First-principles data

| Crystal | System | Method | Remark | Binding energy to the surface (negative if bound) [eV] |
|---|---|---|---|---|
| Nb(NtBu)(NEt2)3 adsorbed on α-cristobalite SiO2(101) with 4.9 single silanols per nm² | coverage 0.61 per nm², intact | rev-vdW-DF2//r2SCAN+rVV10 | the same calculation in r2SCAN+rVV10 missed its lab check; at best metastable, as a reacted form is lower in r2SCAN+rVV10 | -1.03 |